r2SCAN on HSE06 geometries gives B on C's site next to S on C's site in C (space group Fd-3m) (charge 0, spin 1/2, about Cs symmetry, nucleus: C with 4 C at 1.53 to 1.56 Å, 2.47 Å from the atom with the most spin, mean of 2 alike) a N↑ − N↓ in the atom's Voronoi cell of 0.021 electrons.
PBEsol predicts that the band of the rock of CH3 bonded to Si (the highest in wavenumber of 3 such; 3 modes per cell) at the reacting site after the step SiMe3(NMe2) → SiMe3* + NMe2* on Ru(0001)-(2×2)-O (hcp hollow, 1/4 ML) (1.0 nm² cell) (remark: not checked against measurements; the product may have lower forms) has an infrared band strength per cell for out-of-plane polarisation of 95 km/mol.
LAK on r2SCAN geometries gives a Zn atom (bonded to 4 O at 1.95 to 2.14 Å) in amorphous indium gallium zinc oxide with an atomic ratio of In:Ga:Zn = 4:1:1 (defect-free, quenched sample 6) (remark: such values missed their lab check; a learned potential made the glass) a ⁶⁷Zn quadrupole coupling C_Q (eQV_zz/h) of 21.8 MHz.
HSE06 gives the (V_Ga–O_As) defect complex in ZB GaAs (net spin 1 μB at charge -1 and 0 μB at charge -2) (remark: such energies were too low in their lab check) a vertical photoluminescence energy for electron capture at charge -1 of 0.63 eV, a vertical electron photoionization energy of the defect in charge state -2 of 1.00 eV, a vertical emission energy for radiative hole capture at charge state -2 of 0.35 eV and a vertical optical transition energy for hole ionization at q = -1 of 0.73 eV.
optB88-vdW//rev-vdW-DF2 predicts that the reaction Hf(cyclo[CCHCHCHCH])(N(CH3)2)3* → Hf(N(CH3)2)3* + cyclo[CCHCHCHCH]* on Si-terminated HfSi(210) (axes b < c < a) (remark: the same calculation in rev-vdW-DF2 missed its lab check; an adsorbate's ring lies on the surface, and has nearly left its metal) has an Ea from the adsorbed reactant of 0.91 eV.
r2SCAN+rVV10 predicts that a Cl atom (in Cl2HHfO; bonded to Hf; one of 2 alike) of the adsorbed product of the step O-HfCl3* + H2O → O-HfCl2(OH)* + HCl (earlier: HfCl4 binds at O-H and loses Cl as HCl) on hydroxylated (001) face of monoclinic-phase HfO₂ bearing 7.6 bridging OH groups per square nanometer (coverage 0.95 per nm²) (remark: the product may have lower forms) has a length of the Cl–Hf bond of 2.43 Å and a height above the topmost non-hydrogen atom of the adsorbate-free surface of 2.1 Å.
PBEsol on rescaled r2SCAN geometries predicts that the Cu-S pair (Cu on Al's site and S off-centre on a vacant Al site) in Al (space group Fm-3m) (108-site supercell, 4.10 Å apart, on lattice sites 4.88 Å apart, sharing 2 host neighbours, S beside 3 Al) (remark: the same calculation in r2SCAN missed its lab check on indium's pairs in Cu and Ag; may include binding to the vacancy beside S; may not be converged with the k-mesh) has an Eb (positive if bound) of 0.019 eV.
HSE06 on r2SCAN geometries gives an In atom (neighbours O at 2.12, 2.17, 2.19, 2.21 and 2.40 Å; H at 1.91 Å; nearest metal In at 3.12 Å; 1.91 Å from the defect) at an O vacancy holding two H (charge 0; as two H on metals; the missing O was bonded to 3 In and 1 Zn; nearest metals In at 2.1 Å, In at 2.1 Å, Zn at 2.3 Å, In at 2.5 Å and Zn at 2.9 Å) in amorphous In-Ga-Zn oxide (In:Ga:Zn = 3:1:1) (remark: such values missed their lab check, which had only other elements; a learned potential made the glass) a ¹¹⁵In quadrupolar coupling constant C_Q of 129 MHz and a ηQ of 0.70.
BEEF-vdW on rev-vdW-DF2 geometries gives an ordered monolayer of the alkyne C12H5F17 (R-C≡CH → RCC* + ½ H2, R = 1H,1H,2H,2H-perfluorodecyl) on bare Ag(111) (2.32 molecules per nm², 1 per cell) (remark: this kind of calculation missed its lab check; such changes were mostly too negative) a work function change upon coating of 0.19 eV.
r2SCAN ΔSCF gives an O atom (of a hydroxyl; neighbours Ga at 1.86 Å (which has 5 O), Zn at 1.94 Å (4 O); H at 0.983 Å; 0.98 Å from the defect) at interstitial H (charge -1; as a hydroxyl; nearest metals Zn at 2.4 Å, Ga at 2.5 Å, Ga at 2.6 Å, Zn at 2.7 Å and Ga at 3.0 Å) in amorphous Ga-Zn oxide (Ga:Zn = 1:1) (remark: a learned potential made the glass; metals trap two of the electrons; includes a lasting rearrangement of the glass; without the cell's charged background, about 0.2 eV higher per unit of positive charge) a ΔBE(O 1s) relative to the O mean in the defect-free film of 0.83 eV.
HSE06 on r2SCAN geometries gives an O atom (bonded to 3 In; 3.19 Å from the defect) at an O vacancy holding one H (charge +1; as H on metal; the missing O was bonded to 2 In and 2 Ga; nearest metals Ga at 1.9 Å, Ga at 2.4 Å, In at 2.4 Å, In at 2.8 Å and In at 3.4 Å) in amorphous indium gallium zinc oxide with an atomic ratio of In:Ga:Zn = 2:3:1 (remark: such values missed their lab check; a learned potential made the glass) a ¹⁷O quadrupolar coupling constant C_Q of 6.60 MHz.
r2SCAN+rVV10 predicts that single Cs atom on free-standing ML 1T-PtSe₂ with a top-bottom Se vacancy pair at the shortest possible separation (where it lands, in a periodic sheet of 46 atoms) has an ε_HOMO relative to E_vac on the atom's side of -4.27 eV and a lowest unoccupied level relative to vacuum on the atom side of -3.77 eV.
r2SCAN+rVV10 + harmonic transition-state theory on rescaled r2SCAN geometries and vibrations gives chlorine diffusing interstitially in trigonal Nb₂N (space group P-31m) (at rest Cl takes a site of N and pushes that atom out, in the fastest direction, within the (001) plane, under 1 bar each of HCl and H2, as if the solution stayed dilute and no compound formed) (remark: not checked against measurements; the lowest interstitial has a host atom off its site, which may take a high barrier to reach; in the undisturbed crystal it would dissolve less, bind to vacancies more strongly and perhaps move faster; the small cell strains the saddle, raising its energy; reaching this path from the most stable site may cost more) a log₁₀ of the permeability Φ (atoms m⁻¹ s⁻¹) at 100 °C of -57.4, a log₁₀ of the permeability Φ (atoms m⁻¹ s⁻¹) at 400 °C of -24.6 and a log₁₀ of the permeability Φ (atoms m⁻¹ s⁻¹) at 800 °C of -9.3.
HSE06 predicts that the point defect Oᵢ in hexagonal La₂O₃ (net spin 0 μB at charge 0 and 1 μB at charge -1, in a metastable form at charge 0) (remark: a lower electronic state was found; one charge is never the lowest (negative U); such values missed their lab check) has a structural relaxation energy of the q = 0 state from the atomic positions of the q = -1 state of 2.82 eV.
harmonic transition-state theory on optB88-vdW//rev-vdW-DF2 predicts that (CH₃)₃CNH₂* → (CH₃)₃CNH* + H* on Mo(110) already carrying 5.3 × 10¹⁴ I adatoms/cm² (1.12 nm² cell) (remark: the same calculation in rev-vdW-DF2 missed its lab check on clean surfaces' barriers; the layer rearranges into a higher form than its reference, and a lower one may exist; any barrier to entering the layer is left out; may be too fast, as any rise to the separated fragments isn't counted) has a log10 of the reactive sticking coefficient at 300 °C, neglecting site blocking by the layer of -5.9.
ωB97M(2) with measured sublimation enthalpies gives the reaction 1/2 [RhCl(PF3)2]2(g) + 1/6 B2H6(g) → Rh(s) + 1/3 BCl3(g) + 2 PF3(g) + 1/2 H2(g) (remark: the same calculation in ωB97M-V missed its lab check) an enthalpy of reaction at 298 K of 0.71 eV.